Calculated properties

PBEsol + Landauer transport run on C54 TiSi2(001) / CsCl-type IrAl(110) junction, stack given bottom-up, 5 surface cells matched to 8, strains of up to 1.2%, close-packed rows twisted 23° from one crystal to the next, shortest axis a, longest axis c (remark: the same calculation in r2SCAN missed its lab check on sharp joins of pure metals; an idealized interface) finished: specific resistance (resistance × area) = 5.78 fΩ m², average reflection probability for electrons incident from the lower TiSi2 = 77.0 %, mean interface reflection probability for electrons from the upper IrAl = 62.6 %, Landauer conductance divided by cross-sectional area = 0.1207 ×10¹⁵ S/m²
r2SCAN + Landauer transport run on (33-62) twin boundary of TaN with the WC structure (remark: this method missed its lab check on pure metals' clean boundaries; sensitive to the cell, as the crystal has few channels) finished: specific resistance (resistance × area) = 50.9 fΩ m², electron reflection coefficient R (mean) = 63.3 %, Landauer conductance divided by cross-sectional area = 0.01243 ×10¹⁵ S/m²